An In atom (bonded to 6 O; 3.27 Å from the defect) at an O vacancy (charge 0; the missing O was bonded to 4 Zn; nearest metals Zn at 1.5 Å, Zn at 1.6 Å, Zn at 1.7 Å, Zn at 2.9 Å and Zn at 3.2 Å) in amorphous In-Ga-Zn-O (In:Ga:Zn = 5:1:6) was studied in r2SCAN (remark: such values missed their lab check, which had only other elements; a learned potential made the glass), where its quadrupole coupling C_Q of ¹¹⁵In equals 316 MHz and its field-gradient asymmetry η equals 0.34.
Within r2SCAN, an O atom (bonded to 2 In and 2 Ga; 3.51 Å from the defect) at interstitial H (charge -1; as a hydroxyl; nearest metals Ga at 2.3 Å, Ga at 2.5 Å, Ga at 2.5 Å, Ga at 2.6 Å and Ga at 2.7 Å) in amorphous In-Ga-Zn oxide (In:Ga:Zn = 1:4:1) (remark: not checked against measurements; a learned potential made the glass; it may ionize in a larger cell; metals trap two of the electrons, and in HSE06 such forms are almost never as stable as charge +1; without the cell's charged background, about 0.2 eV higher per unit of positive charge; with the core hole its sign may differ) is found to have an initial-state O 1s binding-energy shift (relative to its element's mean in the defect-free film) of 0.20 eV and an initial-state O 1s binding-energy shift (relative to the same atom without the defect) of 0.05 eV.
An O atom (bonded to 3 Ga and 1 Zn; to 2 Ga and 1 Zn without the defect; 2.92 Å from the defect) at an O vacancy (charge +2; the missing O was bonded to 2 Ga and 1 Zn; nearest metals Zn at 2.0 Å, Ga at 2.2 Å, Ga at 2.9 Å, Zn at 3.3 Å and Ga at 3.5 Å) in non-crystalline Ga-Zn oxide of metal composition Ga:Zn = 1:1 was studied in HSE06 on r²SCAN geometries (remark: such values missed their lab check; a learned potential made the glass), where its quadrupole coupling C_Q of ¹⁷O equals 2.60 MHz.
Ge–Ge bond cleavage by water in the Ge cluster model Ge(GeH<sub>3</sub>)(OH)<sub>2</sub>-GeH<sub>3</sub> in the aqueous phase (direct reaction in pure water with 6 more waters included explicitly, no intermediate adduct) was studied in ωB97M-V/SMD//B3LYP-D4 (remark: this method missed its lab check; ωB97M-V's barriers for Ge and SiGe are far above those from measured etch rates), where its gas-phase electronic part of the Gibbs energy barrier at 25 °C equals 91.6 kJ/mol, its continuum solvation part of the Gibbs energy barrier at 25 °C equals -17.3 kJ/mol, its zero-point part of the Gibbs energy barrier at 25 °C equals 3.0 kJ/mol, its thermal enthalpy part of the Gibbs energy barrier at 25 °C equals -3.0 kJ/mol and its entropic (-TΔS) part of the Gibbs energy barrier at 25 °C equals 55.3 kJ/mol.
Within PBEsol ΔSCF on r²SCAN geometries, an O atom (bonded to 1 Si at 1.57 Å and 1 La at 2.24 Å with an angle of 120°; bonded to the added La; 3.5 Å into the amorphous SiO2 from the electrode's outer plane) at La on Si's site (3.9 Å into the amorphous SiO2 from the electrode's outer plane) in a stack of a-SiO<sub>2</sub> between two Mo(110) contacts (1.8 extra O/nm²) (remark: atoms' shifts narrowly missed their lab check; one small model of the interface; the stack has a lower, rebuilt form; includes a wider rearrangement of the stack; atoms move off their sites; the oxide's binding energies are probably too high) is found to have a core-level O 1s binding energy (from the Fermi level, calibrated to one measured line) of 529.86 eV.
Within HSE06, Na on Al's site in Al2SbAs [P-4m2] (an ordered alloy, with the pure elements as reservoirs) (remark: not checked against measurements) is found to have a formation energy with Fermi level in mid gap of 2.04 eV, a most stable charge with Fermi level in mid gap of -1 e, a formation energy with Fermi level at valence band top (charge 0) of 2.44 eV, a formation energy with Fermi level at valence band top (charge -1) of 2.71 eV and a formation energy with Fermi level at valence band top (charge -2) of 3.57 eV.
(10-10) cleavage with Re replacing Ta atoms at the fracture plane in TaN (tantalum nitride) [P-6m2, No. 187] (WC structure type, 2.95 Re/nm² = 1 per 4 primitive 2D cells, no net cell charge, interplanar spacing at the cut 1.70 Å, terminations N and Ta on the two faces) was studied in r2SCAN (remark: r2SCAN probably overstates the clean faces' magnetism), where its traction (at a rigid opening of 2.2 Å) equals 2.47 GPa.
Within PBE0-D3(BJ)//ωB97X-D3(BJ), the formation of Sc(GeH<sub>2</sub>Cl)Cl<sub>2</sub> from ScCl<sub>3</sub> and GeH<sub>2</sub> via gas-phase insertion (remark: the same calculation in ωB97M-V missed its lab check on transition metals' reaction enthalpies; the bond is only partly broken in the product) is found to have a reaction enthalpy at 298 K of -147.9 kJ/mol.
the aqueous SiH<sub>2</sub>(OH)-GeH<sub>3</sub> + NH<sub>2</sub>O⁻ reaction (Si–Ge cleavage, SiGe cluster model) (with 3 extra explicit water molecules and 1 M etchant, via an associative route) was studied in ωB97M-V/SMD//B3LYP-D4 (remark: this method missed its lab check), where its Gibbs energy of the reactant complex relative to the separated reactants (25 °C) equals -16.4 kJ/mol, its Gibbs energy of the first transition state relative to the separated reactants (Si-O forms and H transfer, 25 °C) equals 14.2 kJ/mol, its Gibbs energy of the first intermediate relative to the separated reactants (adduct, 25 °C) equals -16.6 kJ/mol, its Gibbs energy of the second transition state relative to the separated reactants (Si-Ge breaks, 25 °C) equals -12.3 kJ/mol, its Gibbs energy of the second intermediate relative to the separated reactants (with the bond broken and a new group on the center, 25 °C) equals -31.8 kJ/mol and its Gibbs energy of the third transition state relative to the separated reactants (H transfer, 25 °C) equals -17.4 kJ/mol.
Within transition-state theory on HSE06-D3(BJ)//r²SCAN+rVV10 with a CCSD(T) cluster correction, the reaction O-SiMeCl2* + NH3 → O-SiMeCl(NH2)* + HCl (co-reactant's ligand exchange; following O-H* + SiMeCl3 → O-SiMeCl2* + HCl; the grafted Si is bonded to one O of the surface) on (101)-oriented alpha-cristobalite SiO<sub>2</sub> with a silanol number of 4.9 OH/nm2 (all single silanols) (in-plane supercell area of 1.63 nm²) (remark: r2SCAN+rVV10 missed its lab check on barriers; the products lie above the transition state) is found to have a log10 of the rate constant of crossing the barrier in s⁻¹ (from the adsorbed state, 300 °C) of 3.4 and a log10 of the rate constant of crossing the barrier in s⁻¹ (from the adsorbed state, 400 °C) of 4.5.
The recoil ejection of AlF from the surface of (111)-oriented aluminum with 7.3 × 10¹⁴ fluorine atoms/cm² added to its bare surface (whole AlF group kicked along the outward surface normal, 3 Al–F bonds to the surface, group's Al atom 1.58 Å below the topmost atom, 0.83 nm² cell, 0 K) was studied in r²SCAN molecular dynamics (remark: not checked against measurements), where its outward kinetic energy left to the AlF once it has escaped (estimated after a recoil of 9.413 eV) equals 0.48 eV and its outward kinetic energy left to the AlF once it has escaped (estimated after a recoil of 9.872 eV) equals 1.48 eV.
Zr-site Ge (Ge<sub>Zr</sub>) in orthorhombic perovskite lead zirconate [Pbam, No. 55] was studied in r²SCAN with HSE06 band edges (remark: the carriers may be the host's own; a charge may not be stable; the host's gap is unsure; the carriers probably lie mostly on the host's atoms), where its transition level above valence band (+4/0) equals 0.45 eV and its transition level below conduction band (+4/0) equals 3.41 eV.
Within HSE06 ΔSCF on r²SCAN+rVV10 geometries, a C atom (in C3H7O; bonded to H, O and 2 C) of reacted Ti(OiPr)4 (split into C9H21O3Ti (on O and Zr) and C3H7O (on Zr)) on bare m-ZrO<sub>2</sub>(-111) surface (coverage = 0.56/nm2) (remark: not checked against measurements; other products may be lower) is found to have a core-level C 1s binding-energy shift (relative to C bonded to H, O and 2 C in gaseous Ti(OiPr)4) of -0.73 eV.
Within r²SCAN-D4/SMD//B3LYP-D4, rupture of the silicon–carbon bond of the low-k organosilicate model compound Si(OH)<sub>3</sub>-CH<sub>3</sub> by the F⁻ anion in an aqueous medium (A-type (associative) path, +1 explicit H2O, 1 M etchant) (remark: this method missed its lab check; B3LYP-D4 and ωB97M-V disagree, so the saddle may be misplaced; with so few waters the barrier may be far off) is found to have a Gibbs energy barrier at 25 °C (largest rise from the reactants or any minimum reached first) of 130.3 kJ/mol and a log10 of the Eyring rate per bond in s⁻¹ (25 °C, 1 mol/L of etchant) of -10.0.
Within r²SCAN+rVV10, a C atom (in a molecule with no bond to the surface; bonded to 3 H and Si; 3.2 Å above the adsorbate-free surface's top heavy atom; one of 2 alike) of intact adsorbed SiMe3(OMe) on (2×2)-O/Ru(0001) (0.25 ML, hcp hollow) (coverage = 0.99/nm2) is found to have a bond length C-H of 1.09 Å and a bond length C-Si of 1.86 Å.
The reaction PH2* → PH* + H* (decomposition of an adsorbed fragment; the group's H moves to a surface Ge atom that is two bonds from its site, and its P atom bonds to a surface Ge atom that is two bonds from its site) at the two atoms of one dimer (Ge-PH2 and Ge-H) on otherwise clean Ge(001)-2×1 with in-plane strain ε∥ = +1.5% (A = 2.64 nm² per surface cell) was studied in rev-vdW-DF2//r²SCAN+rVV10 (remark: not checked against measurements; a state with two lone dangling bonds may have a lower, spin-polarized form), where its reaction energy equals 0.67 eV.
Within r2SCAN, an In atom (bonded to 5 O; to 6 O without the defect; 2.57 Å from the defect) at an O vacancy (charge +2; the missing O was bonded to 4 In; nearest metals In at 2.1 Å, In at 2.1 Å, In at 2.6 Å, In at 3.0 Å and In at 3.5 Å) in In<sub>2</sub>O<sub>3</sub> (amorphous) (remark: not checked against measurements; a learned potential made the glass; without the cell's charged background, about 0.2 eV higher per unit of positive charge; with the core hole its sign may differ) is found to have an initial-state In 1s binding-energy shift (relative to its element's mean in the defect-free film) of 0.50 eV and an initial-state In 1s binding-energy shift (relative to the same atom without the defect) of 0.25 eV.
Within r2SCAN, an O atom (bonded to 1 In and 2 Ga; 3.08 Å from the defect) at an O vacancy holding two H (charge 0; as two H on metals; the missing O was bonded to 1 In and 2 Ga; nearest metals In at 1.9 Å, Ga at 2.0 Å, Ga at 2.5 Å, Ga at 3.2 Å and Ga at 3.6 Å) in amorphous In-Ga-Zn-O (In:Ga:Zn = 2:3:1) (remark: such values missed their lab check; a learned potential made the glass; includes a lasting rearrangement of the glass) is found to have a quadrupole coupling C_Q of ¹⁷O of 4.38 MHz and a field-gradient asymmetry η of 0.65.
Within LAK on r²SCAN geometries, an O atom (bonded to 4 In; 2.91 Å from the defect) at an O vacancy with one H 3.7 Å away (charge -1; as H on metal; the missing O was bonded to 3 In; the metals nearest to the vacant site are In at 1.9 Å, In at 2.0 Å, In at 2.4 Å, In at 2.7 Å and Zn at 4.0 Å) in non-crystalline In-Zn oxide of metal composition In:Zn = 5:1 (remark: such values missed their lab check; a learned potential made the glass; the structure isn't a minimum in HSE06; it may ionize in a larger cell; metals trap two of the electrons, and in HSE06 such forms are almost never as stable as charge +1; the sign means little, as η is near 1) is found to have a quadrupole coupling C_Q of ¹⁷O of 1.13 MHz.
the gas-phase oxidative addition Rh(EtCp) + SiHCl3 → RhH(SiCl3)(EtCp) was studied in ωB97X-D3(BJ) (remark: an atom bridges the metal and another atom in the product), where its Hirshfeld charge on the Rh in the product equals 0.18 e.
A Ca–Zr defect pair (Ca<sub>Al</sub>–Zr<sub>Al</sub>) in α-alumina (charge +1, spin 1/2, about C1 symmetry, nucleus: O with 4 Al at 1.86 to 1.98 Å, 2.61 Å from the atom with the most spin) was studied in HSE06, where its principal ¹⁷O hyperfine value (smallest in size) equals 1.11 MHz, its principal ¹⁷O hyperfine value (middle in size) equals 1.14 MHz, its principal ¹⁷O hyperfine value (largest in size) equals -11.8 MHz and its core-polarization part of the isotropic ¹⁷O hyperfine coupling equals 3.37 MHz.
Within RPBE on rescaled PBEsol geometries, the open step edge parallel to [11-2] between (111) terraces of NiSi<sub>2</sub> (nickel disilicide) (CaF2 structure, single-trilayer step on unreconstructed (375) vicinal, complete Si/Ni/Si terraces of width 9.5 Å, next-to-lowest-energy PBEsol edge termination at the center of the chemical potential window, 5-coordinate Si as its least coordinated site, stoichiometry preserved) (remark: such dipoles came out smaller than the few measured ones) is found to have a step dipole moment per period (positive if it lowers the work function) of -0.345 D.
Within DD-PBE0 on HSE06 geometries, a N–Sc defect pair (N<sub>O</sub>–Sc<sub>Hf</sub>) in ferroelectric orthorhombic hafnium oxide (charge +1, spin 1/2, on the O site with 3 Hf at a mean 2.10 Å, about C1 symmetry, nucleus: Hf with 7 O at 2.09 to 2.29 Å, 3.08 Å from the atom with the most spin) (remark: the electron may be partly the host's own; the isotropic part lacks core polarization) is found to have an isotropic ¹⁷⁷Hf hyperfine coupling a of 26.7 MHz and an axial ¹⁷⁷Hf hyperfine coupling b (A∥ = a + 2b) of 2.50 MHz.
Within B2GP-PLYP-D3(BJ)//ωB97X-D3(BJ), gaseous Fe(CO)3(PF3) (name: tricarbonyl(trifluorophosphine)iron) (remark: the singlet is spin-contaminated, so the true gap is probably about twice this; a ground state's spin is unsure; spin-contaminated) is found to have an electronic energy of the singlet relative to the triplet of -0.17 eV.